With ωB97M-V//ωB97X-D3(BJ), we obtain for the gas-phase dissociation SiCl(NH2)⁺ → SiCl + NH2⁺ (remark: not checked against measurements) a reaction energy for dissociation at 0 K of 6.67 eV.

Calculations on Al-doped Rh(110) (one substitutional dopant, site 4.0 Å below the surface) with r2SCAN+rVV10 on rescaled rev-vdW-DF2 geometries (remark: the same calculation in rev-vdW-DF2 missed its lab check on pure metals; reference state: run without spin, though it may be magnetic) yield an impurity segregation energy, E(this site) − E(same site type 5.2 Å deep) of -0.05 eV.

Calculations on gaseous AlH2(hmds) (name: (bis(trimethylsilyl)amido)dihydridoaluminium) with ωB97M-V without VV10//ωB97X-D3(BJ) (remark: not checked against measurements) yield an isotropic static electronic polarizability of 23.2 Å^3.

With ωB97X-D3(BJ), we obtain for gaseous AlH(SiH3) (name: hydrido(silyl)aluminium) a ZPVE of 0.807 eV, a harmonic frequency of the softest vibrational mode of 40 1/cm and a highest harmonic frequency ω<sub>max</sub> of 2234 1/cm.

With r2SCAN, we obtain for N on O's site with added F near the interface of amorphous Al2O3 on amorphous InGaZnO4 (2.5 Å into the amorphous InGaZnO4 from interface 1) (remark: one site in one model; includes a wider rearrangement of the stack; its depth differs with its charge; not checked against measurements) a binding energy (positive if bound) relative to interstitial F 6.3 Å into the amorphous InGaZnO<sub>4</sub>, Fermi level at the VBM of amorphous InGaZnO<sub>4</sub> of -0.60 eV and a fluorine binding energy with respect to interstitial F 6.3 Å into amorphous InGaZnO<sub>4</sub> (positive = bound), Fermi level in the middle of the amorphous InGaZnO<sub>4</sub> band gap of 0.62 eV.

With PBEsol, we obtain for the band of the Si-N stretch of NH2 bonded to Si (mixed with the motion of the slab's own bonds; wag of NH2 bonded to Si; 6 modes per cell) on amorphous Si3N4 with 4.3 NH2 and 4.3 NH per nm² (1.2 nm² cell) (remark: one small patch, and a learned potential made the glass) a mean bond distance of the stretching bonds of 1.740 Å.

With DD-PBE0, we obtain for an interstitial N2 molecule in amorphous InGaZnO4 (at a site beside a void where it rests at charge 0 as an N2 molecule, with N bonded to Zn at 2.20 Å, and N bonded to In at 2.60 Å, Fermi level at the conduction band minimum, against N2 gas) (remark: a learned potential made the glass; not checked against measurements; without dispersion; one site in one model) a formation energy in charge state 0 of 1.80 eV.

Calculations on an O atom (bonded to C and Hf, and to Mo of the surface; one of 3 alike) of intact adsorbed Hf(OMe)4 on clean Mo(110) (at a coverage of 0.89/nm²) with RPBE ΔSCF on r2SCAN+rVV10 geometries (remark: not checked against measurements) yield a core-level O 1s binding-energy shift (relative to O bonded to C and Hf in gaseous Hf(OMe)4, after adding the adsorbate-free surface's work function) of -0.77 eV.

With PBEsol ΔSCF on r2SCAN geometries, we obtain for a substitutional Cl impurity at the S site (ClS) in 2H-WS<sub>2</sub> (2H polytype, at the measured lattice, charge +1, atom: S with 3 W at 2.40 Å, 3.2 Å from the defect) (remark: such values missed their lab check, which had only other elements) a S 2p BE shift vs. pristine crystal of 0.51 eV.

With r2SCAN+rVV10//rev-vdW-DF2, we obtain for the reaction Ir(acac)* → Ir(CH3C(O)CC(CH3)O)* + H* on Ir(211) (acac: acetylacetonate) (remark: the same calculation in rev-vdW-DF2 missed its lab check) an intrinsic activation energy of the surface step, from the adsorbed reactant of 0.81 eV.

Calculations on an isolated neutral Ar–Nb atom pair (lowest state found, E(AB) − E(A) − E(B)) with scalar-relativistic CCSD(T) (remark: not checked against measurements) yield an interaction energy at a separation of 2.4 Å of 0.296 eV, an interaction energy at a separation of 2.6 Å of 0.074 eV and an interaction energy at a separation of 2.8 Å of 0.003 eV.

Calculations on gaseous GaMe(OMe)2⁺ (doublet, rearranged, cation of: dimethoxo(methyl)gallium) with ωB97X-D3(BJ) yield a ZPVE of 3.226 eV.

Calculations on one calcium atom on an unsupported 1H-phase MoS<sub>2</sub> monolayer with one sulfur vacancy on the upper side with r2SCAN+rVV10 (remark: this method missed its lab check; an electronic state is unsure) yield a transition-state energy relative to the isolated atom, for passage through the sheet of 3.23 eV, an energy at the through-sheet saddle point with respect to bulk calcium of 5.47 eV and a saddle-point energy for permeation through the sheet, relative to an adatom on the pristine sheet of 4.99 eV.

With scalar-relativistic MP2, we obtain for an isolated pair of neutral Cd and Ir atoms (lowest electronic state found, relative to the separate atoms) (remark: not checked against measurements; lacks spin-orbit coupling, which matters here) an interaction energy at a separation of 1.8 Å of 7.601 eV, an interaction energy at a separation of 2 Å of 1.975 eV, an interaction energy at a separation of 2.2 Å of 0.203 eV and an interaction energy at a separation of 2.4 Å of -0.689 eV.

Calculations on a C atom (bonded to 2 H and 2 C) of intact adsorbed EtCOOH on bare C54-TiSi2(001) (coverage 0.64 per nm²) with PBEsol ΔSCF on r2SCAN+rVV10 geometries (remark: not checked against measurements; the thin slab distorts; the surface is metastable, as it has a lower form; a bond of the surface opens) yield a core-level C 1s binding-energy shift (relative to C bonded to 2 H and 2 C in gaseous EtCOOH, after adding the adsorbate-free surface's work function) of -1.92 eV.

With r2SCAN, we obtain for the extrinsic Frank partial in BAs in F-43m ((111) stacking fault bounded by 1/3⟨111⟩ partials running along ⟨110⟩, minimum-energy core found, arrayed dipoles with a core-to-core spacing of 17 Å) (remark: not checked against measurements; the cell has little or no gap, so it may not be converged) a d<sub>min</sub>(B-As) at the As core of 1.97 Å, a maximum B–As bond length at the As core of 2.37 Å, a shortest As–As bond in the As dislocation core of 2.39 Å and a maximum As–As bond length at the As core of 2.56 Å.